| Formula | Symmetry | Case | Functional | Result |
|---|---|---|---|---|
| nickel germanide (Ni5Ge) | Cmme | AFM stacking of FM (110) layers | DFT (PBEsol) | volume 10.7 Å³ per atom |
| WSeBr2I2 | P1 | - | M05-2X | calculated band gap 3.92 eV |